Computed values

According to PET-OMat-S (machine-learned potential), Co₄NiRuCu₂ in P2/m, No. 10 has a wavenumber of the lowest-lying optical phonon at the Brillouin zone centre (negative if imaginary) of 88.46 cm^-1.
At the SevenNet-l3i5 (machine-learned potential) level, FeCoPt₂B₄ in Pm, No. 6 (remark: doubtful: it relaxed to a cell whose proportions differ from the given one's by over 8%) shows a cell volume per atom of 9.7 Å³/atom.
At the MACE-MPA-0 (machine-learned potential) level, ordered Sn₀.₅Si₀.₅ in Pmma, No. 51 (-3% (010) biaxial strain, out-of-plane dimension fixed) shows an E(ε) − E(0) of 22.79 meV atom⁻¹ and a mean in-plane normal stress in the tension-positive convention of -4.910 GPa.
At the PBEsol level, SrPbTi₂O₆ in Pmm2, No. 25 (+3% [001]/[100] shear strain) shows a wavenumber of the lowest-lying optical phonon at the Brillouin zone centre (negative if imaginary) of 62.45 cm^-1, an ε∞ (isotropic average) of 6.569 and an orientationally averaged refractive index in the long-wavelength limit of 2.563. Experimentally, Pb0.5Sr0.5TiO3 (alloy) has a refractive index of 2.27 (film, at 532 nm).
According to SevenNet-0 (machine-learned potential), lithium oxide in Pn-3m, No. 224 has a wavenumber of the lowest-lying optical phonon at the Brillouin zone centre (negative if imaginary) of -76.78 cm^-1.
According to PBEsol, Nb₂CN in R-3m, No. 166 (under biaxial strain of -1.5% in the (0001) plane) (remark: doubtful) has an E(ε) − E(0) of 8.209 meV atom⁻¹.
According to MACE-MPA-0 (machine-learned potential), InGa₂AlO₆ in Cm, No. 8 (remark: without LO-TO splitting) has a highest Γ-point phonon frequency of 740 cm^-1.
At the MACE-MPA-0 (machine-learned potential) level, MgCdSn₂O₄ in Pm, No. 6 shows a K0 of 49 GPa.
According to GLLB-SC, 2H-tungsten diselenide (under biaxial strain of -0.5% in the (0001) plane) has a calculated bandgap energy of 1.36 eV. In the lab, unstrained WSe2 (2H, P63/mmc) shows a band gap of 1.2 eV (bulk, indirect).
At the PBEsol+D3 level, ordered Ga₀.₂₅Al₀.₇₅N in P-4m2, No. 115 (pressure: 20 GPa) shows a cell volume per atom of 9.9 Å³/atom.
At the PBE level, MgAlCH in P4/mmm, No. 123 shows a formation energy per atom of 0.12 eV atom⁻¹.
At the r2SCAN+rVV10 level, cubic germanium telluride (remark: doubtful: it includes the strain energy of another functional's geometry) shows a formation energy per atom of -0.02 eV atom⁻¹. Measurements on GeTe (R3m) find a formation enthalpy of -33.5 kJ/mol.